Relaxed structures from a DFT study of Nb on Si's site at the C core of the basal 90° Shockley partial in SiC (P63mc)

They can include metastable forms and reference structures, such as a clean host or a free molecule. Learned potentials proposed many of the starting structures, and made any amorphous part.

The defect in the dipole's cell (C448NbSi447, charge +1), relaxed in r2SCAN:
896
Lattice="19.5527 -20.1928 -1.5565 17.7566 20.1928 1.5522 0 0 12.3107" pbc="T T T"
Si 8.981 -2.391 -0.175
C 8.893 -5.506 -0.059
C 17.578 -17.966 -0.017
Si 19.365 -17.341 -0.014
C 19.455 -15.45 -0.014
Si 15.938 -14.795 -0.013
Si 21.24 -14.821 -0.015
C 15.971 -12.905 -0.012
C 21.284 -12.921 -0.015
Si 14.206 -12.276 -0.012
Si 19.511 -12.287 -0.014
Si 24.854 -12.305 -0.021
C 14.206 -10.403 -0.012
C 19.522 -10.396 -0.012
C 24.866 -10.397 -0.015
Si 12.431 -9.793 -0.012
Si 17.743 -9.765 -0.011
Si 23.084 -9.753 -0.013
Si 28.434 -9.758 -0.016
C 12.414 -7.919 -0.016
C 17.722 -7.873 -0.009
C 23.077 -7.844 -0.009
C 28.442 -7.831 -0.009
Si 8.886 -7.358 -0.032
Si 14.174 -7.285 -0.01
Si 19.491 -7.24 -0.008
Si 24.858 -7.197 -0.008
Si 30.234 -7.205 -0.017
C 14.133 -5.407 -0.006
C 19.438 -5.351 -0.006
C 24.829 -5.286 -0.003
C 30.26 -5.288 -0.021
Si 10.65 -4.892 -0.014
Si 5.406 -4.817 -0.012
Si 15.878 -4.749 -0.004
Si 21.203 -4.706 -0.008
Si 32.079 -4.69 -0.012
Si 26.618 -4.617 0.031
C 10.657 -3.058 -0.003
C 5.481 -2.899 -0.004
C 15.777 -2.858 0.003
C 21.087 -2.811 -0.01
C 32.161 -2.784 -0.018
Si 3.737 -2.278 0.005
Si 13.995 -2.256 0.006
Si 19.268 -2.198 -0.004
Si 24.642 -2.115 0.013
Si 30.372 -2.108 -0.029
C 3.89 -0.401 0.032
C 13.789 -0.367 0.03
C 19.057 -0.313 -0.001
C 36.002 -0.306 -0.009
C 26.563 -2.684 0.092
Si 12 0.229 0.075
Nb 5.887 0.207 0.206
Si 27.168 0.537 0.371
Si 9.424 0.198 1.226
C 8.094 -3.038 1.38
Si 25.078 0.535 1.405
C 8.968 2.092 1.419
C 20.23 -17.981 1.528
Si 22.034 -17.36 1.533
C 22.12 -15.467 1.524
C 16.806 -15.433 1.525
Si 18.582 -14.807 1.524
Si 23.916 -14.841 1.523
C 13.326 -12.883 1.528
C 18.624 -12.912 1.525
C 23.954 -12.936 1.52
Si 16.856 -12.281 1.525
Si 22.177 -12.292 1.523
C 11.55 -10.412 1.528
C 16.861 -10.398 1.527
C 22.191 -10.393 1.526
C 27.541 -10.407 1.522
Si 9.774 -9.811 1.526
Si 15.085 -9.777 1.528
Si 20.408 -9.76 1.528
Si 25.761 -9.752 1.524
C 9.767 -7.944 1.514
C 15.065 -7.894 1.528
C 20.392 -7.862 1.53
C 25.762 -7.831 1.529
Si 11.533 -7.33 1.528
Si 16.826 -7.257 1.53
Si 22.168 -7.224 1.53
Si 27.549 -7.186 1.534
C 6.26 -5.454 1.52
C 11.514 -5.468 1.532
C 16.774 -5.372 1.534
C 22.119 -5.331 1.532
C 27.557 -5.268 1.547
Si 8.04 -4.89 1.466
Si 13.248 -4.791 1.533
Si 18.529 -4.726 1.533
Si 23.892 -4.675 1.534
Si 29.383 -4.656 1.532
C 2.875 -2.886 1.55
C 13.174 -2.899 1.545
C 18.414 -2.833 1.536
C 23.776 -2.781 1.536
C 29.453 -2.759 1.532
Si 11.408 -2.317 1.533
Si 16.614 -2.218 1.544
Si 21.939 -2.175 1.534
Si 33.112 -2.174 1.526
C 21.693 -0.293 1.532
C 33.356 -0.282 1.499
Si 19.895 0.328 1.542
Si 35.154 0.336 1.522
Si 29.924 0.394 1.523
C 3.353 2.188 1.54
C 19.726 2.22 1.543
Si 10.763 2.758 1.521
Si 16.158 2.821 1.548
Si 21.47 2.865 1.541
Si 31.856 2.894 1.542
C 5.249 4.71 1.533
C 10.691 4.66 1.532
C 16.07 4.712 1.544
C 21.397 4.749 1.546
C 31.921 4.779 1.542
Si 7.064 5.318 1.509
Si 12.475 5.317 1.541
Si 17.841 5.355 1.544
Si 28.426 5.457 1.548
C 7.079 7.233 1.526
C 12.446 7.227 1.542
C 17.799 7.25 1.544
C 23.119 7.283 1.548
C 28.426 7.322 1.543
Si 10.659 7.859 1.539
Si 16.015 7.869 1.544
Si 21.342 7.886 1.545
Si 26.651 7.914 1.549
C 10.659 9.775 1.542
C 16.007 9.764 1.544
C 21.329 9.765 1.544
C 26.644 9.776 1.54
Si 14.23 10.402 1.544
Si 19.558 10.393 1.544
Si 24.868 10.381 1.542
C 14.251 12.308 1.546
C 19.572 12.286 1.545
C 24.867 12.251 1.537
Si 16.038 12.927 1.546
Si 21.347 12.894 1.543
C 16.093 14.822 1.548
C 21.387 14.783 1.544
Si 17.886 15.444 1.548
Si 16.248 17.992 1.55
Si 6.4 -2.393 1.553
Si 27.66 -2.093 1.607
C 11.169 -0.424 1.597
C 1.318 -0.321 1.554
C 16.394 -0.332 1.561
Si 3.106 0.298 1.574
Si 14.575 0.284 1.587
C 14.385 2.177 1.553
C 30.082 2.288 1.558
C 24.91 2.386 1.552
Si 5.172 2.825 1.556
Si 26.662 2.991 1.602
C 26.665 4.846 1.574
Si 23.148 5.403 1.552
C 17.999 17.343 1.552
C 28.154 -0.24 1.737
C 6.906 -0.553 1.869
C 8.35 -0.563 2.546
Si 8.844 -2.386 2.934
C 8.885 -5.485 3.028
Si 24.682 -2.119 3.045
C 24.41 -0.237 3.002
C 30.817 -0.25 3.014
Si 7.952 2.726 2.977
C 7.957 4.643 3.027
C 17.573 -17.964 3.062
Si 19.361 -17.339 3.065
C 19.451 -15.448 3.063
Si 15.948 -14.781 3.065
Si 21.238 -14.82 3.062
C 15.977 -12.897 3.066
C 21.282 -12.92 3.062
Si 14.208 -12.278 3.068
Si 19.51 -12.286 3.064
Si 24.856 -12.307 3.057
C 14.208 -10.405 3.068
C 19.521 -10.396 3.066
C 24.868 -10.398 3.063
Si 12.433 -9.798 3.066
Si 17.742 -9.767 3.067
Si 23.085 -9.754 3.065
Si 28.434 -9.758 3.064
C 12.42 -7.929 3.063
C 17.721 -7.875 3.069
C 23.077 -7.845 3.068
C 28.442 -7.83 3.074
Si 8.886 -7.347 3.05
Si 14.176 -7.286 3.066
Si 19.49 -7.241 3.069
Si 24.859 -7.198 3.068
Si 30.234 -7.205 3.075
C 14.136 -5.408 3.068
C 19.436 -5.352 3.072
C 24.832 -5.289 3.069
C 30.262 -5.289 3.084
Si 5.41 -4.828 3.072
Si 10.63 -4.844 3.057
Si 15.878 -4.748 3.073
Si 21.2 -4.708 3.071
Si 32.086 -4.697 3.074
Si 26.621 -4.62 3.076
C 10.598 -2.953 3.066
C 5.499 -2.943 3.082
C 15.774 -2.854 3.081
C 21.081 -2.816 3.072
C 32.18 -2.803 3.077
C 26.571 -2.688 3.079
Si 3.784 -2.257 3.079
Si 13.986 -2.25 3.091
Si 19.265 -2.199 3.076
Si 30.41 -2.112 3.069
C 3.988 -0.354 3.091
C 13.704 -0.367 3.145
C 19.047 -0.315 3.074
C 35.992 -0.303 3.075
Si 0.486 0.322 3.096
Si 17.25 0.311 3.088
Si 22.554 0.36 3.05
Si 32.559 0.36 3.05
C 6.071 2.138 3.063
C 11.666 2.118 3.091
C 17.072 2.204 3.084
C 22.355 2.246 3.082
C 32.709 2.255 3.075
C 27.526 2.377 3.148
Si 13.46 2.783 3.093
Si 18.827 2.843 3.08
Si 24.071 2.929 3.102
Si 34.482 2.871 3.073
Si 29.275 2.998 3.092
C 13.38 4.681 3.082
C 18.742 4.73 3.082
C 24.031 4.801 3.102
C 29.3 4.851 3.082
Si 9.765 5.283 3.066
Si 15.161 5.335 3.084
Si 20.502 5.373 3.083
Si 25.783 5.444 3.108
Si 31.069 5.436 3.081
C 9.76 7.21 3.075
C 15.123 7.238 3.083
C 20.464 7.262 3.083
C 25.77 7.311 3.092
Si 7.981 7.868 3.07
Si 13.336 7.861 3.083
Si 18.684 7.877 3.083
Si 23.995 7.902 3.087
Si 29.311 7.917 3.083
C 13.333 9.767 3.083
C 18.672 9.765 3.083
C 23.984 9.77 3.081
Si 11.554 10.421 3.082
Si 16.898 10.397 3.083
Si 22.212 10.388 3.082
C 11.568 12.344 3.085
C 16.917 12.295 3.084
C 22.218 12.271 3.081
Si 18.697 12.912 3.085
Si 23.992 12.864 3.076
Si 13.366 12.951 3.084
C 18.749 14.803 3.087
C 13.41 14.851 3.085
Si 20.53 15.414 3.09
Si 15.218 15.465 3.086
C 15.325 17.364 3.087
Si 18.896 17.971 3.096
Si 11.831 0.218 3.195
Si 5.783 0.254 3.181
Si 27.873 0.564 3.442
Si 8.37 0.21 4.332
C 8.064 -3.014 4.511
Si 29.967 0.54 4.471
C 8.801 2.079 4.508
C 20.229 -17.979 4.601
Si 22.031 -17.356 4.604
C 22.118 -15.464 4.598
C 16.803 -15.434 4.603
Si 18.581 -14.807 4.603
Si 23.917 -14.843 4.593
C 13.323 -12.89 4.607
C 18.623 -12.913 4.604
C 23.954 -12.936 4.595
Si 16.856 -12.281 4.606
Si 22.177 -12.292 4.6
C 11.551 -10.412 4.605
C 16.86 -10.398 4.607
C 22.191 -10.393 4.603
C 27.54 -10.409 4.599
Si 9.775 -9.812 4.601
Si 15.085 -9.776 4.606
Si 20.409 -9.76 4.605
Si 25.761 -9.751 4.602
C 9.768 -7.948 4.589
C 15.064 -7.892 4.607
C 20.394 -7.86 4.608
C 25.761 -7.829 4.607
Si 11.532 -7.329 4.594
Si 16.825 -7.257 4.608
Si 22.17 -7.222 4.607
Si 27.544 -7.177 4.613
C 6.26 -5.465 4.602
C 11.513 -5.464 4.59
C 16.773 -5.372 4.612
C 22.126 -5.325 4.609
C 27.534 -5.244 4.625
Si 8.026 -4.877 4.566
Si 13.254 -4.802 4.609
Si 18.528 -4.727 4.612
Si 23.904 -4.668 4.607
Si 29.338 -4.604 4.609
C 2.891 -2.866 4.619
C 13.19 -2.92 4.62
C 18.413 -2.834 4.615
C 23.81 -2.766 4.599
C 29.336 -2.631 4.604
Si 11.427 -2.371 4.637
Si 6.385 -2.305 4.618
Si 16.615 -2.218 4.62
Si 21.951 -2.173 4.604
Si 33.123 -2.175 4.608
C 1.361 -0.319 4.633
C 16.408 -0.332 4.627
C 21.694 -0.293 4.581
C 33.356 -0.283 4.605
Si 14.602 0.286 4.645
Si 19.894 0.327 4.603
Si 35.15 0.337 4.615
Si 25.118 0.387 4.6
C 3.368 2.187 4.627
C 14.401 2.179 4.626
C 19.721 2.22 4.618
C 24.958 2.285 4.633
C 30.14 2.39 4.621
Si 10.693 2.688 4.604
Si 5.197 2.791 4.63
Si 16.165 2.824 4.623
Si 21.463 2.864 4.618
Si 31.889 2.937 4.616
C 10.658 4.62 4.612
C 5.256 4.691 4.612
C 16.074 4.714 4.621
C 21.394 4.751 4.622
C 26.663 4.833 4.65
C 31.94 4.808 4.617
Si 7.066 5.3 4.588
Si 12.457 5.297 4.618
Si 17.843 5.356 4.621
Si 23.141 5.415 4.628
Si 28.426 5.446 4.631
C 7.081 7.223 4.604
C 12.437 7.216 4.619
C 17.8 7.251 4.622
C 23.115 7.29 4.625
C 28.426 7.315 4.624
Si 10.655 7.857 4.615
Si 16.016 7.87 4.621
Si 21.34 7.889 4.623
Si 26.652 7.912 4.628
C 10.658 9.773 4.619
C 16.008 9.765 4.621
C 21.328 9.767 4.621
C 26.644 9.774 4.618
Si 14.23 10.404 4.621
Si 19.557 10.394 4.622
Si 24.87 10.382 4.619
C 14.251 12.311 4.623
C 19.571 12.285 4.622
C 24.869 12.255 4.614
Si 16.039 12.928 4.623
Si 21.346 12.892 4.622
C 16.093 14.823 4.625
C 21.389 14.775 4.624
Si 17.886 15.446 4.627
C 17.997 17.346 4.633
Si 16.245 17.993 4.629
Si 27.378 -2.064 4.673
C 6.61 -0.403 4.702
Si 3.179 0.298 4.658
Si 26.668 2.972 4.676
C 11.031 -0.54 4.847
C 26.893 -0.233 4.799
C 9.495 -0.559 5.546
Si 8.983 -2.392 5.985
C 17.576 -17.965 6.137
Si 19.364 -17.339 6.139
C 19.453 -15.448 6.14
Si 15.937 -14.795 6.142
Si 21.239 -14.82 6.138
C 15.971 -12.905 6.143
C 21.283 -12.92 6.139
Si 14.206 -12.276 6.144
Si 19.511 -12.286 6.142
Si 24.853 -12.304 6.133
C 14.206 -10.403 6.144
C 19.521 -10.395 6.144
C 24.866 -10.396 6.14
Si 12.431 -9.793 6.144
Si 17.743 -9.765 6.145
Si 23.084 -9.753 6.142
Si 28.434 -9.758 6.139
C 12.414 -7.919 6.141
C 17.722 -7.873 6.147
C 23.076 -7.844 6.146
C 28.442 -7.831 6.146
Si 8.886 -7.359 6.125
Si 14.174 -7.285 6.147
Si 19.491 -7.24 6.147
Si 24.858 -7.196 6.147
Si 30.234 -7.205 6.138
C 8.893 -5.508 6.1
C 19.438 -5.351 6.149
C 30.259 -5.289 6.134
Si 10.65 -4.893 6.143
Si 5.409 -4.817 6.138
Si 21.203 -4.706 6.148
Si 32.079 -4.69 6.143
C 5.492 -2.927 6.14
C 21.087 -2.811 6.146
C 32.16 -2.784 6.137
Si 30.371 -2.108 6.126
C 24.233 -0.262 6.104
C 36.009 -0.305 6.144
C 30.638 -0.216 6.078
Si 22.49 0.35 6.13
Si 32.49 0.371 6.122
C 11.692 2.12 6.146
Si 7.958 2.728 6.093
C 7.959 4.646 6.126
Si 9.763 5.286 6.146
Si 7.98 7.867 6.146
C 14.133 -5.407 6.151
C 24.829 -5.286 6.152
Si 15.878 -4.75 6.152
Si 26.618 -4.617 6.186
C 10.658 -3.061 6.156
C 15.778 -2.858 6.16
C 26.563 -2.684 6.247
Si 13.996 -2.256 6.165
Si 3.788 -2.242 6.163
Si 19.268 -2.198 6.152
Si 24.642 -2.115 6.168
C 13.79 -0.367 6.188
C 4.055 -0.346 6.217
C 19.057 -0.313 6.155
Si 12 0.227 6.234
Si 0.494 0.323 6.159
Si 17.245 0.31 6.169
C 6.099 2.143 6.18
C 17.07 2.203 6.165
C 22.346 2.246 6.153
C 32.696 2.256 6.153
C 27.514 2.354 6.227
Si 13.471 2.795 6.156
Si 18.828 2.84 6.16
Si 24.065 2.933 6.155
Si 29.267 2.946 6.175
Si 34.477 2.869 6.154
C 13.384 4.688 6.157
C 18.742 4.728 6.161
C 24.028 4.803 6.16
C 29.293 4.819 6.168
Si 15.164 5.339 6.158
Si 20.502 5.372 6.162
Si 25.783 5.441 6.182
Si 31.063 5.424 6.159
C 9.76 7.212 6.152
C 15.125 7.24 6.159
C 20.464 7.261 6.162
C 25.77 7.309 6.168
Si 13.337 7.86 6.157
Si 18.684 7.877 6.161
Si 23.995 7.901 6.164
Si 29.311 7.918 6.16
C 13.334 9.765 6.158
C 18.672 9.764 6.161
C 23.984 9.769 6.159
Si 11.556 10.415 6.159
Si 16.899 10.398 6.161
Si 22.212 10.386 6.16
C 11.574 12.332 6.163
C 16.918 12.297 6.162
C 22.218 12.268 6.159
Si 13.368 12.948 6.164
Si 18.699 12.915 6.162
Si 23.992 12.86 6.156
C 13.416 14.847 6.167
C 18.753 14.807 6.163
Si 20.537 15.425 6.164
Si 15.221 15.464 6.165
C 15.331 17.363 6.168
Si 18.909 17.977 6.171
Si 5.93 0.249 6.278
Si 27.168 0.537 6.526
Si 9.422 0.207 7.366
C 8.073 -3.029 7.528
Si 8.032 -4.882 7.619
Si 25.078 0.534 7.56
C 8.972 2.097 7.571
C 20.226 -17.98 7.68
Si 22.03 -17.357 7.679
C 22.118 -15.464 7.678
C 16.806 -15.433 7.68
Si 18.582 -14.807 7.679
Si 23.915 -14.839 7.667
C 13.326 -12.883 7.683
C 18.624 -12.912 7.68
C 23.953 -12.933 7.673
Si 16.856 -12.281 7.681
Si 22.177 -12.291 7.678
C 11.55 -10.412 7.684
C 16.861 -10.398 7.682
C 22.191 -10.393 7.681
C 27.541 -10.407 7.677
Si 9.774 -9.81 7.682
Si 15.085 -9.777 7.683
Si 20.408 -9.76 7.683
Si 25.761 -9.751 7.679
C 9.766 -7.944 7.671
C 15.065 -7.894 7.684
C 20.392 -7.862 7.685
C 25.762 -7.831 7.685
Si 11.533 -7.329 7.686
Si 16.826 -7.257 7.686
Si 22.168 -7.224 7.685
Si 27.549 -7.186 7.69
C 6.257 -5.457 7.675
C 11.512 -5.466 7.691
C 16.775 -5.372 7.69
C 22.119 -5.33 7.687
C 27.556 -5.268 7.702
Si 13.246 -4.79 7.689
Si 18.529 -4.726 7.689
Si 23.892 -4.675 7.689
Si 29.383 -4.656 7.687
C 2.885 -2.873 7.692
C 13.172 -2.898 7.703
C 18.415 -2.833 7.692
C 23.776 -2.781 7.692
C 29.453 -2.759 7.688
Si 6.375 -2.362 7.682
Si 11.403 -2.313 7.69
Si 16.615 -2.217 7.7
Si 21.94 -2.175 7.689
Si 33.112 -2.174 7.68
C 1.338 -0.318 7.698
C 16.395 -0.332 7.717
C 21.693 -0.293 7.687
C 33.355 -0.281 7.651
Si 3.14 0.304 7.707
Si 14.577 0.285 7.742
Si 19.895 0.328 7.697
Si 35.151 0.336 7.672
Si 29.923 0.394 7.679
C 3.351 2.194 7.698
C 14.386 2.178 7.708
C 19.726 2.22 7.699
C 30.082 2.288 7.713
C 24.91 2.386 7.707
Si 5.176 2.806 7.689
Si 10.76 2.761 7.673
Si 16.158 2.822 7.703
Si 21.47 2.865 7.696
Si 31.856 2.894 7.697
C 5.248 4.701 7.687
C 10.691 4.662 7.687
C 16.07 4.712 7.699
C 21.397 4.749 7.701
C 26.665 4.846 7.729
C 31.921 4.779 7.697
Si 7.057 5.314 7.662
Si 12.474 5.318 7.696
Si 17.841 5.355 7.699
Si 23.148 5.403 7.707
Si 28.426 5.457 7.703
C 7.078 7.232 7.681
C 12.445 7.227 7.697
C 17.799 7.25 7.699
C 23.119 7.283 7.704
C 28.426 7.322 7.699
Si 10.657 7.857 7.693
Si 16.015 7.87 7.699
Si 21.342 7.885 7.701
Si 26.651 7.913 7.705
C 10.659 9.773 7.697
C 16.007 9.764 7.699
C 21.329 9.764 7.699
C 26.645 9.775 7.696
Si 14.23 10.402 7.699
Si 19.558 10.393 7.699
Si 24.869 10.38 7.697
C 24.868 12.249 7.694
C 14.251 12.308 7.702
C 19.572 12.286 7.7
Si 16.039 12.928 7.701
Si 21.347 12.894 7.698
C 16.094 14.823 7.703
C 21.39 14.779 7.699
Si 17.888 15.447 7.703
C 18.002 17.345 7.706
Si 16.251 17.993 7.704
Si 27.659 -2.093 7.763
C 11.165 -0.421 7.759
Si 26.662 2.991 7.758
C 6.753 -0.523 7.91
C 28.154 -0.24 7.893
C 8.28 -0.524 8.627
Si 8.812 -2.359 9.068
Si 7.949 2.73 9.121
C 17.573 -17.966 9.218
Si 19.361 -17.34 9.218
C 19.452 -15.449 9.219
Si 15.948 -14.782 9.22
Si 21.238 -14.819 9.216
C 15.977 -12.898 9.221
C 21.283 -12.92 9.217
Si 14.208 -12.278 9.223
Si 19.51 -12.286 9.22
Si 24.855 -12.306 9.211
C 14.208 -10.405 9.223
C 19.521 -10.396 9.222
C 24.867 -10.397 9.218
Si 12.433 -9.797 9.222
Si 17.742 -9.767 9.223
Si 23.084 -9.754 9.22
Si 28.434 -9.757 9.219
C 12.42 -7.928 9.218
C 17.721 -7.875 9.225
C 23.077 -7.845 9.223
C 28.442 -7.83 9.229
Si 8.885 -7.344 9.205
Si 14.176 -7.286 9.221
Si 19.49 -7.241 9.225
Si 24.859 -7.198 9.223
Si 30.234 -7.205 9.231
C 8.88 -5.48 9.182
C 14.136 -5.408 9.224
C 19.436 -5.352 9.228
C 24.832 -5.289 9.225
C 30.262 -5.289 9.239
Si 5.405 -4.827 9.22
Si 10.622 -4.835 9.21
Si 15.878 -4.747 9.229
Si 21.201 -4.708 9.226
Si 32.086 -4.697 9.229
Si 26.621 -4.62 9.231
C 5.488 -2.942 9.226
C 10.576 -2.937 9.219
C 15.773 -2.854 9.237
C 21.081 -2.816 9.227
C 32.181 -2.803 9.232
C 26.571 -2.688 9.234
Si 3.774 -2.255 9.229
Si 13.985 -2.249 9.246
Si 19.266 -2.199 9.231
Si 24.682 -2.119 9.2
Si 30.41 -2.112 9.224
C 19.048 -0.315 9.23
C 35.987 -0.303 9.221
C 24.41 -0.237 9.157
C 30.817 -0.25 9.169
Si 0.479 0.323 9.231
Si 17.251 0.311 9.244
Si 22.554 0.36 9.205
Si 32.559 0.36 9.205
C 6.068 2.134 9.214
C 11.668 2.122 9.244
C 17.072 2.204 9.239
C 22.355 2.246 9.238
C 32.709 2.254 9.23
Si 13.461 2.785 9.247
Si 18.828 2.843 9.236
Si 34.482 2.871 9.228
Si 29.276 2.998 9.248
C 7.956 4.646 9.18
C 13.381 4.682 9.237
C 18.742 4.73 9.237
C 29.3 4.851 9.238
Si 9.764 5.285 9.22
Si 15.162 5.336 9.238
Si 20.502 5.373 9.239
Si 31.069 5.436 9.236
C 9.76 7.211 9.231
C 15.124 7.239 9.238
C 20.464 7.262 9.239
C 25.77 7.311 9.247
Si 7.98 7.868 9.223
Si 13.336 7.862 9.237
Si 18.684 7.877 9.238
Si 23.995 7.902 9.243
Si 29.311 7.917 9.238
C 13.333 9.768 9.238
C 18.672 9.764 9.238
C 23.984 9.77 9.237
Si 11.554 10.421 9.236
Si 16.899 10.397 9.238
Si 22.212 10.387 9.237
C 11.568 12.344 9.24
C 16.918 12.296 9.239
C 22.218 12.269 9.236
Si 18.698 12.914 9.239
Si 23.991 12.864 9.231
Si 13.366 12.951 9.239
C 18.752 14.806 9.24
C 13.41 14.851 9.24
Si 20.535 15.422 9.238
Si 15.218 15.465 9.241
C 15.324 17.364 9.24
Si 18.904 17.976 9.244
C 3.963 -0.354 9.252
C 13.705 -0.366 9.301
Si 11.833 0.222 9.349
Si 5.747 0.254 9.262
C 27.526 2.377 9.304
Si 24.071 2.929 9.257
C 24.031 4.801 9.257
Si 25.783 5.444 9.263
Si 27.873 0.564 9.598
Si 8.378 0.234 10.442
Si 29.968 0.54 10.627
Si 23.915 -14.84 10.746
C 9.768 -7.946 10.743
Si 11.532 -7.326 10.748
C 11.51 -5.46 10.742
Si 8.024 -4.874 10.718
C 8.056 -3.004 10.662
C 21.694 -0.293 10.736
C 8.805 2.093 10.655
Si 7.068 5.305 10.74
C 20.228 -17.981 10.757
Si 22.029 -17.357 10.756
C 22.119 -15.465 10.754
C 16.804 -15.435 10.759
Si 18.581 -14.809 10.759
C 13.323 -12.89 10.762
C 18.623 -12.914 10.759
C 23.954 -12.935 10.75
Si 16.856 -12.281 10.761
Si 22.177 -12.291 10.755
C 11.551 -10.412 10.76
C 16.861 -10.398 10.762
C 22.191 -10.393 10.759
C 27.54 -10.408 10.755
Si 9.775 -9.811 10.756
Si 15.085 -9.776 10.761
Si 20.409 -9.76 10.76
Si 25.761 -9.751 10.758
C 15.064 -7.892 10.762
C 20.394 -7.86 10.763
C 25.761 -7.829 10.763
Si 16.826 -7.257 10.763
Si 22.17 -7.222 10.763
Si 27.544 -7.177 10.768
C 6.256 -5.456 10.759
C 16.774 -5.372 10.767
C 22.126 -5.325 10.764
C 27.534 -5.244 10.781
Si 13.252 -4.8 10.762
Si 18.528 -4.726 10.767
Si 23.904 -4.668 10.763
Si 29.338 -4.604 10.764
C 2.876 -2.881 10.763
C 13.184 -2.918 10.773
C 18.414 -2.834 10.77
C 23.81 -2.766 10.755
C 29.336 -2.631 10.76
Si 11.42 -2.366 10.787
Si 6.367 -2.333 10.756
Si 16.616 -2.218 10.775
Si 21.951 -2.173 10.759
Si 33.123 -2.175 10.762
Si 27.379 -2.064 10.829
C 6.605 -0.422 10.783
C 1.323 -0.32 10.773
C 16.409 -0.331 10.782
C 33.356 -0.283 10.76
Si 3.121 0.297 10.78
Si 14.603 0.287 10.8
Si 19.894 0.328 10.759
Si 35.151 0.336 10.768
Si 25.118 0.387 10.756
C 3.362 2.187 10.779
C 14.401 2.18 10.782
C 19.721 2.22 10.773
C 24.958 2.285 10.789
C 30.14 2.39 10.776
Si 10.701 2.695 10.755
Si 5.188 2.808 10.752
Si 16.166 2.825 10.778
Si 21.463 2.864 10.774
Si 31.89 2.936 10.771
Si 26.668 2.972 10.831
C 10.661 4.625 10.766
C 5.253 4.702 10.76
C 16.074 4.714 10.776
C 21.394 4.751 10.777
C 26.663 4.833 10.805
C 31.941 4.808 10.773
Si 12.46 5.3 10.772
Si 17.843 5.356 10.776
Si 23.141 5.416 10.783
Si 28.426 5.446 10.787
C 7.081 7.226 10.759
C 12.438 7.218 10.773
C 17.801 7.251 10.777
C 23.115 7.29 10.781
C 28.426 7.315 10.779
Si 10.657 7.86 10.769
Si 16.016 7.87 10.776
Si 21.34 7.889 10.778
Si 26.652 7.913 10.783
C 10.659 9.775 10.773
C 16.007 9.765 10.776
C 21.328 9.767 10.777
C 26.644 9.774 10.774
Si 14.23 10.404 10.776
Si 19.557 10.393 10.777
Si 24.869 10.383 10.775
C 14.25 12.311 10.778
C 19.57 12.285 10.777
C 24.867 12.257 10.771
Si 16.038 12.928 10.778
Si 21.345 12.891 10.775
C 16.092 14.823 10.779
C 21.387 14.774 10.775
Si 17.886 15.446 10.778
C 17.996 17.346 10.78
Si 16.244 17.993 10.779
C 11.025 -0.535 11
C 26.893 -0.233 10.954
C 9.48 -0.556 11.682
C 30.64 -0.217 12.234
Si 7.991 2.759 12.244
C 24.233 -0.261 12.26
Si 0.482 0.321 12.314
Si 17.245 0.311 12.324
Si 22.49 0.35 12.286
Si 32.492 0.37 12.278
C 11.693 2.122 12.301
C 6.125 2.239 12.315
C 17.07 2.203 12.32
C 22.346 2.246 12.308
C 32.697 2.256 12.309
Si 13.473 2.796 12.312
Si 18.828 2.84 12.316
Si 24.065 2.933 12.311
Si 29.267 2.946 12.331
Si 34.478 2.867 12.31
C 7.973 4.665 12.28
C 13.385 4.689 12.312
C 18.742 4.728 12.316
C 24.028 4.803 12.315
C 29.293 4.819 12.324
Si 9.773 5.297 12.3
Si 15.164 5.339 12.313
Si 20.502 5.372 12.317
Si 25.782 5.442 12.337
Si 31.063 5.424 12.314
C 9.764 7.218 12.308
C 15.125 7.24 12.314
C 20.464 7.261 12.317
C 25.77 7.309 12.324
Si 7.981 7.869 12.301
Si 13.337 7.861 12.312
Si 18.684 7.877 12.316
Si 23.994 7.901 12.32
Si 29.311 7.918 12.316
C 13.334 9.765 12.314
C 18.672 9.764 12.316
C 23.984 9.77 12.314
Si 11.557 10.416 12.314
Si 16.898 10.397 12.316
Si 22.212 10.387 12.315
C 11.574 12.332 12.318
C 16.917 12.296 12.317
C 22.217 12.27 12.314
Si 13.368 12.948 12.319
Si 18.696 12.913 12.316
Si 23.991 12.863 12.312
C 13.416 14.847 12.322
C 18.748 14.804 12.318
Si 20.53 15.416 12.313
Si 15.221 15.464 12.32
C 15.331 17.363 12.322
Si 18.895 17.974 12.32
C 27.514 2.354 12.383
